DFT results

We ran r2SCAN on I4 Sc2 Se1 in I4/mmm (with the lattice vectors of Tl2SeI4) and found that its average nearest-neighbor distance ⟨d_NN⟩ is 3.231 Å and its average nearest-neighbor distance at the 8-coordinate Sc site is 3.654 Å.
We ran r2SCAN on Co1 Pd1 Si1 in F-43m (with the lattice vectors of IrPdSi) and found that its average nearest-neighbor distance ⟨d_NN⟩ is 2.440 Å and its average nearest-neighbor distance at the 4-coordinate Co site is 2.440 Å.
When Cu3 K1 Se2 in P-3m1 (with the lattice vectors of RbCu3Se2) is calculated with r2SCAN, the average nearest-neighbor distance ⟨d_NN⟩ is 2.496 Å.
When ordered Al0.25In0.75Se in Pm-3m (with the lattice vectors of AlIn3Te4) is calculated with PBEsol, the average nearest-neighbor distance ⟨d_NN⟩ is 3.037 Å and the average nearest-neighbor distance at the 6-coordinate Se site is 3.037 Å.
We ran r2SCAN on ecandrewsite (ZnTiO3) (+2.25% [0001] uniaxial strain, lateral dimensions fixed) and found that its average nearest-neighbor distance ⟨d_NN⟩ is 1.905 Å, its minimum first-shell distance around Ti is 1.873 Å and its largest Ti–ligand distance in the first coordination shell is 2.103 Å.
When Au2 In1 Pd2 in C2/m (with the lattice vectors of Au2Cu2In) is calculated with r2SCAN, the average nearest-neighbor distance ⟨d_NN⟩ is 2.749 Å and the average nearest-neighbor distance at the 12-coordinate Pd site is 2.823 Å.
We ran r2SCAN on Ga1 Sb1 (+1.5% [110]/[001] shear strain) and found that its average nearest-neighbor distance ⟨d_NN⟩ is 2.648 Å, its minimum first-shell distance around Sb is 2.648 Å and its largest Sb–ligand distance in the first coordination shell is 2.664 Å.
When In4 Ir1 Ni1 in P4/mmm (with the lattice vectors of IrNiSn4) is calculated with r2SCAN, the average nearest-neighbor distance ⟨d_NN⟩ is 2.708 Å and the average nearest-neighbor distance at the 10-coordinate In site is 2.976 Å.